surface reaction SiSiSi_ads → Si2_ads + Si_ads on single-crystal Rh(211) | rev-vdW-DF2 (remark: the barrier may be too low, as DFT didn't follow the whole path) | TS bond distance of the cleaving Si–Si bond: 3.66 angstrom | magnitude of the imaginary frequency at the transition state in the rigid-slab approximation: 100 cm^-1 | total net Bader charge of the adsorbed species in the TS geometry: 1.93 e | zero-point vibrational energy correction to the forward reaction barrier: -0.01 eV
elementary step Si3H8* → SiH3SiH2* + SiH3* over silicon-terminated ZrSi2(021) indexed with c < a < b | rev-vdW-DF2 (remark: the saddle is mainly another motion than the bond's breaking) | TS bond distance of the cleaving Si–Si bond: 2.37 angstrom | magnitude of the imaginary frequency at the transition state in the rigid-slab approximation: 22 cm^-1 | total net Bader charge of the adsorbed species in the TS geometry: -0.26 e | zero-point vibrational energy correction to the forward reaction barrier: -0.05 eV
SiH3SiH2* dissociation to SiH3* + SiH2* on NiSi2(111)-Si | rev-vdW-DF2 | TS bond distance of the cleaving Si–Si bond: 2.53 angstrom | magnitude of the imaginary frequency at the transition state in the rigid-slab approximation: 136 cm^-1 | total net Bader charge of the adsorbed species in the TS geometry: 0.12 e | zero-point vibrational energy correction to the forward reaction barrier: -0.03 eV
the reaction Si2H6* → 2 SiH3* on Si-terminated PtSi(011) (axes b < a < c) | rev-vdW-DF2 | TS bond distance of the cleaving Si–Si bond: 2.54 angstrom | magnitude of the imaginary frequency at the transition state in the rigid-slab approximation: 207 cm^-1 | total net Bader charge of the adsorbed species in the TS geometry: 0.14 e | zero-point vibrational energy correction to the forward reaction barrier: -0.04 eV
reaction SiH3SiH2* → SiH3* + SiH2* on Si/Ti-terminated C54-TiSi2(131) (axes a < b < c) | rev-vdW-DF2 | TS bond distance of the cleaving Si–Si bond: 3.02 angstrom | magnitude of the imaginary frequency at the transition state in the rigid-slab approximation: 105 cm^-1 | total net Bader charge of the adsorbed species in the TS geometry: -0.84 e | zero-point vibrational energy correction to the forward reaction barrier: -0.01 eV
surface reaction SiSiSi_ads → Si2_ads + Si_ads on single-crystal Ru(10-15) | rev-vdW-DF2 (remark: the barrier may be too low, as DFT didn't follow the whole path) | TS bond distance of the cleaving Si–Si bond: 4.50 angstrom | magnitude of the imaginary frequency at the transition state in the rigid-slab approximation: 27 cm^-1 | total net Bader charge of the adsorbed species in the TS geometry: 0.84 e | zero-point vibrational energy correction to the forward reaction barrier: -0.01 eV